TASK on r2SCAN+rVV10 geometries gives 2H-MoSe2:I (P63/mmc, [I] = 6.7×10²⁰ cm⁻³, 2.08% of Se sites) (bulk layered structure, periodically repeated neutral impurities, r2SCAN+rVV10 lattice of the pure host, spin-orbit coupling not included) (remark: not checked against measurements; its carriers are neither clearly free nor bound) a calculated mean energy of the majority-spin impurity band in the gap (above the valence band edge) of 1.18 eV, a calculated bottom of the majority-spin impurity band in the gap (above the valence band edge) of 0.97 eV, a calculated top of the majority-spin impurity band in the gap (above the valence band edge) of 1.29 eV, a filling of the majority-spin impurity band in the gap of 45 %, a share on I of the majority-spin impurity band in the gap of 8 % and a share on I's neighbors of the majority-spin impurity band in the gap of 54 %.
TASK on r2SCAN+rVV10 geometries gives 2H-MoTe2 (P63/mmc) with Br on 6.25% of the Te sites (1.6×10²¹ cm⁻³) (bulk layered crystal, periodic array of neutral dopants, at the undoped r2SCAN+rVV10 lattice, site symmetry m, no spin-orbit coupling) (remark: not checked against measurements; another form is close in energy, and other methods may prefer it) a calculated mean energy of the majority-spin impurity band in the gap (above the valence band edge) of 0.59 eV, a calculated bottom of the majority-spin impurity band in the gap (above the valence band edge) of 0.34 eV, a calculated top of the majority-spin impurity band in the gap (above the valence band edge) of 0.78 eV, a filling of the majority-spin impurity band in the gap of 100 %, a share on Br of the majority-spin impurity band in the gap of 4 % and a share on Br's neighbors of the majority-spin impurity band in the gap of 73 %.